crystal & space group & functional & remark & alloy formation enthalpy from the Cm parent compounds Zn4SeTe2S and Hg4SeTe2S [meV/atom] \\
\hline
triclinic ordered Zn0.5Hg0.5Se0.25Te0.5S0.25 & P1 & LDA & doubtful: it includes the strain energy of another functional's geometry & 6.320 \\